Calculated properties

GFN1-xTB (tight binding) predicts that a neutral carbon vacancy defect in Si5C (P-6m2) (36-atom host supercell) has a density of states within about 0.4 eV of the Fermi energy of 0.230 states/eV per atom.
r2SCAN gives a tin atom occupying a zinc lattice site in Li3Zn (Fm-3m) (1 out of 8) a density of states within about 0.4 eV of the Fermi energy of 0.379 states/eV per atom.
WC predicts that V3Ta2NbC6 (P-6) has a density of states within about 0.4 eV of the Fermi energy of 0.517 states/eV per atom.
SCAN gives a neutral nitrogen-on-carbon antisite defect in Nb3CN2 (P-6m2) (24-atom host supercell) a density of states within about 0.4 eV of the Fermi energy of 0.360 states/eV per atom.
r2SCAN predicts that MgZr3Si4 (Imm2) has a density of states within about 0.4 eV of the Fermi energy of 0.335 states/eV per atom.
PBE predicts that Mg5Cd (P-62m) has a density of states within about 0.4 eV of the Fermi energy of 0.343 states/eV per atom.
PBE gives Mn3VFe4Co4Si4 (P-43m) a density of states within about 0.4 eV of the Fermi energy of 0.542 states/eV per atom, a spin polarization around the Fermi energy of 78.25 %, a maximum atom-resolved spin moment of 2.762 Bohr magnetons and an energy relative to the composition-weighted average of VFeCoSi and MnFeCoSi in their F-43m forms of -13.32 meV/atom.
PBEsol predicts that a neutral tellurium-on-antimony antisite defect in GeSb2Te4 (R-3m) (28-atom host supercell) has a density of states within about 0.4 eV of the Fermi energy of 0.467 states/eV per atom.
rVV10 predicts that an arsenic atom occupying a selenium lattice site (site 4 of 4) in WHf3Se8 (Pmm2) (1 out of 16) has a density of states within about 0.4 eV of the Fermi energy of 0.447 states/eV per atom.
LDA predicts that ZrTiGe2Si2 (F222) has a density of states within about 0.4 eV of the Fermi energy of 0.363 states/eV per atom.
PBE gives an aluminum atom occupying a silicon lattice site (site 6 of 6) in Si6CGe5 (P3m1) (1 out of 18) a density of states within about 0.4 eV of the Fermi energy of 0.112 states/eV per atom.
r2SCAN gives a neutral vanadium-on-zinc antisite defect (next to 4 Ti and 8 Zn) in TiVZn6 (P4/mmm) (32-atom host supercell) a density of states within about 0.4 eV of the Fermi energy of 0.470 states/eV per atom, a spin polarization around the Fermi energy of -29.59 %, a net spin magnetisation per cell of 4.23 Bohr magnetons and a maximum atom-resolved spin moment of 1.599 Bohr magnetons.